1. GaN (#186), wurtzite structure, under a constant hydrostatic tension of 2 GPa, in shear on (0001) along [1-100], other stresses relaxed, stress and strain counted from the hydrostatic state: r2SCAN meta-GGA Ga-N bond length (most elongated bond of this type) under a shear strain of 35% 2.133 Å, Ga-N bond length (most elongated bond of this type) under a shear strain of 35.9% 2.168 Å